Computed values

uncharged aqueous species [MnO2(OH)2], tetrahedral, doublet; ωB97M-V/SMD//B3LYP-D4 with no outer waters; WBI for the terminal Mn–oxo bond 1.64; Mn–OH Wiberg bond index 0.79